At the ωB97X-D3(BJ) level, gaseous SbCl3(OH2) (name: aquatrichloroantimony) shows a Hirshfeld partial charge on antimony of 0.48 e, a charge on each chlorine atom by Hirshfeld partitioning of -0.20 e and a Hirshfeld charge on the aqua ligand of 0.09 e.

At the r2SCAN+rVV10 level, B2H6 adsorbed on bare Si₀.₅Ge₀.₅(100) in the p(2×2) buckled-dimer reconstruction (1.22 nm² cell) (remark: one random arrangement of the alloy) shows a change in the cell's dipole moment on adsorption (positive if its positive end points outward) of 0.22 e Å, a zero-point vibrational energy correction to E_ads of 0.01 eV and a molar entropy of adsorption (harmonic) at 250 °C and 1 bar of -133 J/(mol K).